Simulation summary

HSE06 predicts that GaCsTe2 (P-1) (remark: doubtful: it includes the strain energy of another functional's geometry) has an E_form of -0.8 eV per atom.
vdW-DF-cx predicts that gallium dibromide (C2/m) has an E_form of -1.0 eV per atom.
PET-OMat-S (machine-learned potential) predicts that Tl2MgSiSe4 (I-42m) has an E_form of -0.7 eV per atom.
SevenNet-0+D3(BJ) (machine-learned potential) gives Ca2AlSbO6 (C2/m) an E_form of -2.7 eV per atom.
vdW-DF3-opt2 gives ordered Hg0.75Zn0.25Se (R3m) an E_form of -0.2 eV per atom.
LDA gives MgSb2 (Pna21) (remark: doubtful: it includes the strain energy of another functional's geometry) an E_form of -0.1 eV per atom.
vdW-DF3-opt2 gives CdCu2GeSe2Te2 (C2) (remark: doubtful: it includes the strain energy of another functional's geometry) an E_form of -0.2 eV per atom.
MACE-MPA-0 (machine-learned potential) gives Cd2GeSiAs4 (I-42m) an E_form of -0.1 eV per atom.
PET-OMat-S (machine-learned potential) predicts that TiNbMoCu5 (P4/mmm) has an E_form of 0.1 eV per atom.
SOGGA predicts that Pb2SiGe3 (Cm) has an E_form of 0.2 eV per atom.
LDA gives Al5NiY3 (P-62m) an E_form of -0.6 eV per atom.
PBEsol gives AuAg2Sn2Sb (R-3m) an E_form of 0.2 eV per atom.
SevenNet-l3i5 (machine-learned potential) gives In3Hg2Cu3Te8 (P-4) an E_form of -0.3 eV per atom.
r2SCAN+rVV10 predicts that potassium hexafluorotantalate (R-3) has an E_form of -3.5 eV per atom.
MACE-MPA-0 (machine-learned potential) predicts that BAl4PSb4 (R3m) has an E_form of 0.0 eV per atom.
PBEsol gives ScSb3Ga4O12 (P2) an E_form of -1.9 eV per atom.
PBEsol gives Ge7S2Se2Te3 (C2/m) an E_form of -0.2 eV per atom.
PBEsol gives AgInSnSe4 (I-4) an E_form of -0.4 eV per atom.
PBEsol predicts that Na2InAlSe3S (P1) has an E_form of -0.9 eV per atom.
r2SCAN gives NiLaGe2Si (I4mm) an E_form of -0.6 eV per atom.
WC gives Cu3SrBaO5 (Amm2) (remark: doubtful: it includes the strain energy of another functional's geometry) an E_form of -1.5 eV per atom.
LAK gives Cd2SeTe (R-3m) (remark: doubtful: it includes the strain energy of another functional's geometry) an E_form of -0.5 eV per atom.
r2SCAN+D3(BJ) gives ordered PtTe0.5S0.5Se (C2/m) an E_form of -0.4 eV per atom.
r2SCAN+rVV10 predicts that WCrV (I4mm) has an E_form of 0.0 eV per atom.
r2SCAN+rVV10 predicts that ordered Ta0.25Nb0.75As (C2) (remark: doubtful: it includes the strain energy of another functional's geometry) has an E_form of -0.8 eV per atom.
r2SCAN-L predicts that Sc6AsP2S3 (C2/m) has an E_form of -1.9 eV per atom.
LAK gives ordered Sn0.1Si0.9 (Imm2) (remark: doubtful: it includes the strain energy of another functional's geometry) an E_form of 0.1 eV per atom.
SCAN+rVV10 predicts that CdPt4Ba (F-43m) has an E_form of -0.6 eV per atom.
rev-vdW-DF2 gives Nb3CN2 (Amm2) an E_form of -1.0 eV per atom.